Calculated properties

## SrHg3 in P63/mmc, (0001) surface, 10.2 Å film
r2SCAN meta-GGA results
remark: doubtful
density of electronic states g(E) within roughly 0.2 eV on either side of the Fermi level: 0.559 states/eV per atom

## (001) orthorhombic Ni<sub>4</sub>Al surface in Imma, 5.9 Å film
optPBE-vdW results
density of electronic states g(E) within roughly 0.2 eV on either side of the Fermi level: 1.213 states/eV per atom
near-E<sub>F</sub> spin polarization: -43.65 %
maximum spin magnetic moment on a single atom: 0.314 μB

## Ta<sub>3</sub>W<sub>2</sub>Mo, (100)-oriented film, about 8 Å thick (on the ordered crystal's own axes), with Ru for the outermost W
MS0 results
density of electronic states g(E) within roughly 0.2 eV on either side of the Fermi level: 0.934 states/eV per atom

## CaNi2P4 in Fddd, (010) surface, 9.2 Å film
r2SCAN+rVV10 results
density of electronic states g(E) within roughly 0.2 eV on either side of the Fermi level: 0.434 states/eV per atom

## (110) tetragonal TaMo surface in I4/mmm, 11.2 Å film
HSE06 hybrid DFT results
density of electronic states g(E) within roughly 0.2 eV on either side of the Fermi level: 0.786 states/eV per atom

## Pd2NiSn4 in R-3m, (10-11) surface, 7.2 Å film
r2SCAN meta-GGA results
density of electronic states g(E) within roughly 0.2 eV on either side of the Fermi level: 0.441 states/eV per atom

## (001) orthorhombic SrAu<sub>3</sub>Sn<sub>3</sub> surface in Pmmn, 9.5 Å film
r2SCAN meta-GGA results
remark: doubtful
density of electronic states g(E) within roughly 0.2 eV on either side of the Fermi level: 0.299 states/eV per atom

## tetragonal Cd<sub>2</sub>SeTe in P4/nmm
DFT (PBEsol) results
density of electronic states g(E) within roughly 0.2 eV on either side of the Fermi level: 0.323 states/eV per atom

## (110) orthorhombic NbPdSi surface in Pnma, 6.5 Å film
HSE06 hybrid DFT results
density of electronic states g(E) within roughly 0.2 eV on either side of the Fermi level: 0.489 states/eV per atom

## (11-20) trigonal CoAuIn<sub>3</sub> surface in P3m1, 4.5 Å film
DFT (PBEsol) results
density of electronic states g(E) within roughly 0.2 eV on either side of the Fermi level: 0.805 states/eV per atom

## (100) tetragonal Y<sub>2</sub>PdGe<sub>2</sub> surface in P4/mbm, 13.5 Å film
BLYP results
density of electronic states g(E) within roughly 0.2 eV on either side of the Fermi level: 0.592 states/eV per atom

## (10-10) rhombohedral SrIrRh<sub>2</sub>Ga<sub>4</sub> surface in R-3m, 6.1 Å film
r2SCAN meta-GGA results
density of electronic states g(E) within roughly 0.2 eV on either side of the Fermi level: 0.545 states/eV per atom